Relaxed structures from a DFT study of Pd on Si's site at the perfect screw dislocation in Si (Fd-3m)

They can include metastable forms and reference structures, such as a clean host or a free molecule. Learned potentials proposed many of the starting structures, and made any amorphous part.

The defect in the dipole's cell (PdSi575), relaxed in r2SCAN:
576
Lattice="20.3435 -18.8596 1.9249 19.8426 18.8596 -1.9245 0 0 15.3992" pbc="T T T"
Si 28.893 9.813 -0.952
Si 13.282 8.971 -0.698
Si 26.662 9.063 -0.732
Si 13.278 6.614 -0.63
Si 15.503 9.774 -0.554
Si 24.411 13.007 -0.572
Si 17.765 5.877 -0.463
Si 24.446 5.919 -0.533
Si 19.984 6.682 -0.452
Si 19.974 9.039 -0.493
Si 22.196 9.843 -0.534
Si 15.5 12.132 -0.52
Si 22.188 12.202 -0.482
Si 17.719 12.934 -0.442
Si 17.794 3.522 -0.323
Si 17.694 15.289 -0.309
Si 19.905 16.104 -0.286
Si 13.571 -0.452 0.048
Si 15.737 0.364 -0.032
Si 39.039 0.386 0.016
Si 19.836 18.456 -0.037
Si 5.59 0.442 0.084
Si 32.281 0.354 0.081
Si 24.654 -3.504 0.386
Si 13.504 -2.811 0.359
Si 28.974 0.455 0.423
Si 5.485 2.787 0.36
Si 34.53 3.485 0.411
Si 26.879 -2.702 0.527
Si 11.319 -3.701 0.645
Si 32.303 2.693 0.578
Si 7.717 3.511 0.607
Si 11.307 -6.02 0.72
Si 7.711 5.888 0.7
Si 29.149 -6.649 0.823
Si 30.021 6.668 0.853
Si 30.022 9.028 0.926
Si 9.055 -6.687 1.046
Si 9.926 6.659 1.043
Si 9.926 9.025 0.96
Si 31.35 -5.834 1.14
Si 31.324 -3.425 1.195
Si 27.775 3.63 1.227
Si 27.779 5.965 1.154
Si 12.156 9.787 1.17
Si 25.548 9.846 1.238
Si 12.204 2.679 1.347
Si 14.41 5.845 1.339
Si 25.545 12.211 1.302
Si 6.76 -2.664 1.381
Si 16.633 6.646 1.436
Si 23.329 6.703 1.402
Si 16.626 9.003 1.387
Si 23.32 9.062 1.373
Si 18.847 9.806 1.431
Si 14.376 12.92 1.39
Si 4.542 -3.488 1.504
Si 33.573 -2.785 1.533
Si 25.581 2.779 1.522
Si 14.426 3.487 1.488
Si 21.108 5.902 1.48
Si 18.837 12.162 1.476
Si 21.055 12.967 1.467
Si 10.284 -0.549 1.604
Si 18.92 2.736 1.634
Si 21.133 3.545 1.61
Si 21.024 15.321 1.609
Si 25.567 0.422 1.82
Si 23.383 -0.386 1.899
Si 33.493 -0.442 1.9
Si 2.186 0.415 1.911
Si 12.404 0.355 1.881
Si 18.995 0.385 1.897
Si 35.713 0.372 1.944
Si 16.786 -0.43 1.951
Si 6.671 -0.339 2.03
Si 19.15 -16.122 2.189
Si 21.364 -15.307 2.206
Si 21.285 -3.538 2.202
Si 16.834 -2.783 2.182
Si 23.499 -2.726 2.246
Si 21.346 -12.951 2.334
Si 19.093 -6.698 2.336
Si 21.312 -5.892 2.344
Si 14.621 -3.588 2.289
Si 35.659 2.714 2.285
Si 4.358 3.574 2.286
Si 16.885 -12.215 2.38
Si 23.566 -12.148 2.407
Si 16.878 -9.857 2.426
Si 23.567 -9.789 2.438
Si 19.1 -9.054 2.381
Si 14.633 -5.943 2.42
Si 14.66 -13.013 2.475
Si 25.795 -6.625 2.508
Si 10.153 -2.773 2.513
Si 12.415 -9.09 2.626
Si 25.787 -8.981 2.573
Si 12.417 -6.741 2.632
Si 28.05 -3.491 2.572
Si 31.156 3.515 2.599
Si 28.032 -5.859 2.694
Si 8.812 2.869 2.654
Si 31.155 5.872 2.718
Si 8.707 0.562 2.932
Si 28.825 0.579 2.903
Si 28.894 9.828 2.904
Si 7.934 -5.867 3.038
Si 11.059 5.852 3.036
Si 32.497 -6.712 3.074
Si 28.91 2.886 3.108
Si 26.67 6.699 3.141
Si 13.275 9.004 3.146
Si 26.667 9.061 3.136
Si 7.944 -3.498 3.157
Si 30.257 -2.746 3.195
Si 11.061 3.485 3.179
Si 13.283 6.64 3.218
Si 24.445 5.925 3.323
Si 15.503 9.783 3.294
Si 22.193 9.836 3.313
Si 15.495 12.139 3.327
Si 24.407 12.997 3.267
Si 34.705 -3.585 3.448
Si 24.464 3.57 3.445
Si 17.758 5.87 3.385
Si 19.979 6.676 3.394
Si 19.971 9.033 3.355
Si 22.185 12.194 3.366
Si 17.714 12.941 3.408
Si 3.391 -2.72 3.486
Si 15.566 2.7 3.471
Si 17.783 3.513 3.521
Si 17.689 15.297 3.544
Si 36.919 -2.782 3.557
Si 22.252 2.765 3.554
Si 19.901 16.107 3.569
Si 26.777 -0.338 3.735
Si 3.234 -0.379 3.826
Si 20.116 -0.402 3.845
Si 36.877 -0.43 3.813
Si 15.608 0.357 3.825
Si 22.313 0.414 3.809
Si 19.829 18.456 3.846
Si 13.382 -0.458 3.929
Si 5.401 0.435 3.902
Si 32.51 0.368 3.925
Si 39.082 0.385 3.852
Si 22.49 -16.095 4.105
Si 17.955 -3.567 4.122
Si 20.166 -2.753 4.097
Si 18.034 -15.34 4.15
Si 24.641 -3.487 4.234
Si 13.49 -2.802 4.207
Si 30.398 -0.55 4.185
Si 5.47 2.793 4.211
Si 18.01 -12.984 4.283
Si 24.687 -12.932 4.334
Si 20.23 -12.178 4.27
Si 20.223 -9.821 4.308
Si 22.446 -9.016 4.348
Si 15.758 -6.722 4.332
Si 22.441 -6.657 4.294
Si 17.977 -5.921 4.254
Si 34.523 3.496 4.27
Si 13.544 -12.231 4.447
Si 15.761 -9.078 4.367
Si 24.663 -5.85 4.388
Si 26.862 -2.669 4.351
Si 32.302 2.694 4.423
Si 26.91 -12.15 4.504
Si 13.542 -9.88 4.507
Si 26.911 -9.795 4.514
Si 11.258 -3.525 4.459
Si 7.656 3.684 4.494
Si 11.266 -5.9 4.557
Si 7.669 6.002 4.566
Si 29.149 -6.686 4.682
Si 30.018 6.666 4.704
Si 29.141 -9.044 4.758
Si 9.929 9.022 4.813
Si 30.02 9.026 4.773
Si 9.05 -6.668 4.904
Si 9.922 6.665 4.89
Si 31.4 -6.016 5.001
Si 27.799 5.903 5.038
Si 31.413 -3.697 5.059
Si 27.801 3.538 5.132
Si 12.162 9.766 5.052
Si 25.535 9.864 5.084
Si 6.768 -2.697 5.203
Si 12.215 2.651 5.225
Si 14.408 5.839 5.187
Si 16.625 9.002 5.236
Si 23.315 9.064 5.223
Si 25.532 12.22 5.154
Si 4.546 -3.505 5.343
Si 14.434 3.474 5.342
Si 21.1 5.905 5.328
Si 16.632 6.643 5.287
Si 23.319 6.706 5.252
Si 18.848 9.806 5.281
Si 18.838 12.164 5.325
Si 14.381 12.911 5.252
Si 21.06 12.97 5.316
Si 33.595 -2.81 5.384
Si 25.578 2.788 5.379
Si 8.685 0.531 5.455
Si 18.911 2.737 5.479
Si 21.123 3.55 5.456
Si 21.032 15.328 5.458
Si 33.666 -0.456 5.745
Si 6.564 -0.373 5.737
Si 18.977 0.385 5.719
Si 25.671 0.442 5.657
Si 16.785 -0.432 5.751
Si 23.453 -0.373 5.753
Si 2.192 0.412 5.815
Si 35.828 0.362 5.797
Si 12.303 0.325 5.876
Si 19.165 -16.124 6.036
Si 16.827 -2.783 6.022
Si 21.377 -15.315 6.054
Si 14.616 -3.591 6.133
Si 21.289 -3.53 6.056
Si 23.504 -2.716 6.103
Si 35.676 2.704 6.124
Si 4.356 3.571 6.143
Si 21.354 -12.959 6.184
Si 16.886 -12.208 6.233
Si 19.101 -9.049 6.234
Si 19.094 -6.693 6.19
Si 21.314 -5.886 6.196
Si 14.665 -13.008 6.335
Si 23.573 -12.156 6.258
Si 16.88 -9.851 6.279
Si 23.566 -9.8 6.287
Si 14.633 -5.946 6.261
Si 25.792 -9.019 6.416
Si 12.41 -6.727 6.435
Si 25.785 -6.657 6.35
Si 28.006 -3.51 6.389
Si 8.819 2.755 6.362
Si 12.409 -9.084 6.45
Si 28.01 -5.875 6.535
Si 10.163 -2.882 6.506
Si 31.123 3.488 6.455
Si 31.136 5.856 6.566
Si 30.361 -0.59 6.677
Si 10.267 -0.576 6.781
Si 28.891 9.82 6.752
Si 7.917 -5.863 6.897
Si 30.255 -2.9 6.902
Si 11.042 5.846 6.882
Si 32.509 -6.745 6.98
Si 7.914 -3.497 7.036
Si 11.029 3.478 7.003
Si 26.651 6.733 6.964
Si 13.283 8.968 7.004
Si 26.656 9.079 6.971
Si 28.907 2.768 7.061
Si 13.279 6.612 7.07
Si 15.502 9.774 7.148
Si 24.412 13.003 7.128
Si 17.766 5.877 7.237
Si 24.438 5.929 7.169
Si 19.986 6.681 7.249
Si 19.974 9.038 7.207
Si 22.197 9.842 7.166
Si 15.499 12.133 7.184
Si 22.188 12.201 7.219
Si 34.708 -3.594 7.307
Si 3.408 -2.722 7.331
Si 15.584 2.709 7.33
Si 24.45 3.575 7.296
Si 17.717 12.935 7.261
Si 36.916 -2.785 7.418
Si 22.238 2.768 7.399
Si 17.796 3.522 7.377
Si 17.69 15.291 7.398
Si 19.901 16.104 7.419
Si 32.384 0.315 7.607
Si 22.28 0.415 7.628
Si 3.359 -0.379 7.693
Si 13.575 -0.45 7.747
Si 20.078 -0.402 7.68
Si 26.645 -0.379 7.69
Si 36.868 -0.437 7.709
Si 15.742 0.366 7.668
Si 39.055 0.384 7.726
Si 19.824 18.454 7.683
Si 5.586 0.439 7.787
Si 20.154 -2.753 7.943
Si 28.757 0.545 7.937
Si 22.487 -16.094 7.968
Si 18.042 -15.338 7.995
Si 17.943 -3.563 7.969
Si 18.015 -12.984 8.13
Si 20.232 -12.18 8.116
Si 22.436 -6.665 8.144
Si 17.967 -5.92 8.104
Si 24.638 -3.509 8.082
Si 13.506 -2.809 8.059
Si 5.482 2.784 8.062
Si 34.521 3.471 8.102
Si 24.688 -12.933 8.195
Si 20.223 -9.824 8.156
Si 15.753 -9.079 8.219
Si 22.444 -9.022 8.196
Si 15.748 -6.722 8.184
Si 24.657 -5.867 8.233
Si 26.856 -2.704 8.217
Si 32.303 2.646 8.229
Si 13.526 -12.226 8.297
Si 11.32 -3.699 8.345
Si 7.715 3.508 8.309
Si 26.903 -12.133 8.402
Si 13.525 -9.862 8.354
Si 26.906 -9.784 8.391
Si 11.308 -6.018 8.421
Si 7.709 5.883 8.402
Si 29.142 -6.682 8.526
Si 29.142 -9.043 8.609
Si 30.016 6.671 8.555
Si 30.023 9.03 8.627
Si 9.055 -6.682 8.748
Si 9.924 6.652 8.746
Si 9.924 9.017 8.665
Si 31.367 -5.938 8.854
Si 31.365 -3.582 8.913
Si 27.754 3.681 8.942
Si 27.765 6.001 8.87
Si 12.159 9.762 8.887
Si 25.548 9.848 8.946
Si 12.205 2.68 9.048
Si 14.41 5.847 9.043
Si 25.545 12.212 9.006
Si 6.76 -2.666 9.082
Si 16.634 6.646 9.137
Si 23.328 6.706 9.108
Si 16.626 9.002 9.088
Si 23.32 9.063 9.076
Si 18.847 9.805 9.132
Si 14.372 12.917 9.097
Si 4.542 -3.491 9.204
Si 33.574 -2.808 9.229
Si 25.568 2.792 9.222
Si 14.427 3.488 9.19
Si 21.108 5.902 9.183
Si 18.837 12.161 9.178
Si 21.055 12.966 9.168
Si 10.286 -0.547 9.303
Si 18.921 2.736 9.338
Si 21.134 3.546 9.317
Si 21.023 15.32 9.311
Si 25.489 0.434 9.527
Si 33.457 -0.465 9.552
Si 23.329 -0.382 9.607
Si 2.178 0.412 9.623
Si 12.407 0.356 9.582
Si 18.997 0.386 9.606
Si 35.68 0.352 9.634
Si 16.788 -0.429 9.655
Si 6.672 -0.34 9.732
Si 19.155 -16.124 9.891
Si 21.366 -15.309 9.908
Si 21.277 -3.541 9.901
Si 16.835 -2.782 9.884
Si 23.485 -2.724 9.942
Si 21.346 -12.954 10.036
Si 19.089 -6.701 10.036
Si 21.307 -5.895 10.044
Si 14.622 -3.587 9.99
Si 35.649 2.699 9.977
Si 4.356 3.572 9.988
Si 16.881 -12.22 10.078
Si 23.564 -12.152 10.108
Si 16.876 -9.862 10.126
Si 23.562 -9.796 10.138
Si 19.098 -9.057 10.081
Si 14.633 -5.942 10.121
Si 14.658 -13.025 10.171
Si 25.782 -6.641 10.204
Si 28.021 -3.523 10.25
Si 10.154 -2.771 10.213
Si 12.415 -9.088 10.327
Si 25.78 -8.993 10.272
Si 12.418 -6.74 10.332
Si 31.154 3.478 10.268
Si 28.015 -5.881 10.386
Si 28.793 0.541 10.42
Si 8.812 2.868 10.355
Si 31.154 5.844 10.403
Si 8.708 0.562 10.632
Si 28.895 9.828 10.606
Si 7.934 -5.865 10.74
Si 11.059 5.851 10.74
Si 32.503 -6.746 10.8
Si 30.245 -2.842 10.814
Si 28.913 2.84 10.769
Si 26.667 9.065 10.849
Si 7.945 -3.497 10.857
Si 11.061 3.484 10.881
Si 13.283 6.637 10.927
Si 26.672 6.704 10.863
Si 13.276 9.001 10.861
Si 24.447 5.926 11.029
Si 15.503 9.782 10.997
Si 22.193 9.836 11.015
Si 15.494 12.139 11.031
Si 24.408 12.997 10.969
Si 17.759 5.869 11.086
Si 19.979 6.676 11.097
Si 19.971 9.033 11.056
Si 22.186 12.194 11.066
Si 17.713 12.941 11.11
Si 34.693 -3.585 11.158
Si 3.391 -2.721 11.188
Si 15.567 2.699 11.172
Si 17.784 3.513 11.224
Si 24.47 3.57 11.156
Si 17.684 15.298 11.247
Si 36.905 -2.783 11.264
Si 22.257 2.765 11.263
Si 19.897 16.107 11.27
Si 26.775 -0.336 11.38
Si 3.236 -0.38 11.53
Si 36.81 -0.434 11.536
Si 15.61 0.357 11.528
Si 22.315 0.415 11.537
Si 19.819 18.457 11.543
Si 13.383 -0.458 11.63
Si 20.119 -0.401 11.561
Si 32.406 0.319 11.588
Si 5.402 0.436 11.603
Si 39.035 0.38 11.567
Si 30.296 -0.67 11.693
Si 22.488 -16.096 11.809
Si 18.024 -15.348 11.848
Si 17.956 -3.568 11.824
Si 20.168 -2.753 11.801
Si 24.637 -3.486 11.923
Si 13.491 -2.802 11.908
Si 5.471 2.795 11.912
Si 18.005 -12.991 11.982
Si 24.685 -12.933 12.036
Si 20.226 -12.182 11.97
Si 20.221 -9.824 12.009
Si 22.444 -9.018 12.048
Si 15.757 -6.726 12.033
Si 22.44 -6.658 11.994
Si 17.976 -5.923 11.955
Si 26.852 -2.659 12.024
Si 34.505 3.476 11.961
Si 13.538 -12.242 12.141
Si 15.758 -9.083 12.067
Si 24.662 -5.848 12.084
Si 32.284 2.66 12.104
Si 26.908 -12.151 12.205
Si 13.54 -9.888 12.205
Si 26.909 -9.796 12.214
Si 11.259 -3.525 12.159
Si 7.656 3.686 12.195
Si 11.267 -5.9 12.257
Si 7.67 6.005 12.267
Si 29.14 -6.685 12.381
Si 30.026 6.649 12.395
Si 29.136 -9.043 12.459
Si 9.928 9.029 12.515
Si 30.022 9.013 12.469
Si 9.051 -6.668 12.605
Si 9.922 6.67 12.591
Si 31.387 -6.016 12.71
Si 31.375 -3.691 12.743
Si 27.82 5.859 12.737
Si 27.841 3.473 12.829
Si 12.156 9.784 12.761
Si 25.535 9.866 12.791
Si 6.77 -2.696 12.902
Si 12.214 2.65 12.925
Si 14.409 5.834 12.89
Si 16.626 9.001 12.936
Si 23.316 9.063 12.925
Si 25.532 12.222 12.857
Si 4.548 -3.505 13.043
Si 14.434 3.471 13.043
Si 21.101 5.904 13.03
Si 16.632 6.642 12.987
Si 23.32 6.705 12.956
Si 18.849 9.805 12.98
Si 18.841 12.163 13.023
Si 14.378 12.916 12.952
Si 21.061 12.971 13.015
Si 33.56 -2.816 13.089
Si 25.603 2.774 13.08
Si 8.688 0.532 13.154
Si 18.913 2.736 13.182
Si 21.126 3.549 13.16
Si 21.035 15.328 13.155
Si 6.569 -0.372 13.436
Si 18.977 0.385 13.429
Si 25.753 0.432 13.364
Si 33.49 -0.473 13.491
Si 16.785 -0.434 13.456
Si 23.509 -0.373 13.465
Si 35.707 0.347 13.527
Si 2.186 0.414 13.512
Si 12.301 0.324 13.576
Si 19.153 -16.127 13.738
Si 16.828 -2.784 13.724
Si 21.369 -15.316 13.755
Si 14.617 -3.593 13.834
Si 21.298 -3.528 13.757
Si 23.518 -2.717 13.803
Si 35.65 2.696 13.826
Si 4.356 3.576 13.842
Si 21.352 -12.958 13.884
Si 16.878 -12.217 13.93
Si 19.099 -9.052 13.934
Si 19.096 -6.694 13.89
Si 21.316 -5.886 13.896
Si 14.657 -13.023 14.03
Si 23.573 -12.151 13.958
Si 16.877 -9.857 13.978
Si 23.57 -9.792 13.987
Si 25.797 -6.634 14.048
Si 14.633 -5.948 13.961
Si 12.409 -9.089 14.148
Si 25.799 -9.003 14.115
Si 12.409 -6.731 14.134
Si 28.012 -3.453 14.063
Si 8.821 2.755 14.061
Si 28.027 -5.837 14.233
Si 10.163 -2.882 14.206
Pd 30.419 -0.365 14.18
Si 31.155 3.49 14.154
Si 31.147 5.857 14.264
Si 30.232 -2.696 14.51
Si 10.266 -0.577 14.481
Si 7.918 -5.863 14.597
Si 11.042 5.848 14.581
Si 32.498 -6.717 14.691
Si 7.915 -3.497 14.736
Si 11.029 3.479 14.702
Si 26.664 6.71 14.654
Si 28.98 2.683 14.755
Si 34.694 -3.589 15.007
Si 3.41 -2.72 15.029
Si 15.583 2.706 15.029
Si 24.465 3.563 14.993
Si 36.906 -2.784 15.118
Si 22.25 2.763 15.099
Si 22.311 0.41 15.328
Si 3.364 -0.377 15.385
Si 20.098 -0.402 15.381
Si 26.804 -0.378 15.402
Si 36.842 -0.435 15.398
Si 20.161 -2.752 15.644
Si 22.486 -16.091 15.666
Si 18.025 -15.348 15.694
Si 17.948 -3.562 15.669
Si 18.006 -12.991 15.829
Si 20.227 -12.183 15.815
Si 22.442 -6.663 15.843
Si 17.969 -5.919 15.804
Si 24.691 -12.927 15.894
Si 20.223 -9.826 15.855
Si 15.755 -9.078 15.917
Si 22.445 -9.02 15.895
Si 15.749 -6.722 15.883
Si 24.667 -5.862 15.934
Si 13.532 -12.225 15.994
Si 26.906 -12.122 16.101
Si 13.527 -9.861 16.052
Si 26.913 -9.769 16.09
Si 29.148 -9.019 16.308
